First-principles data

Calculations on K3Na3Cd3Sn2PbS12 [C2] with DFT (LDA) (remark: doubtful: it includes the strain energy of another functional's geometry) yield a mixing energy relative to KNaCdSnS4 and KNaCdPbS4 in the I-4 structure of 0.170 meV/atom.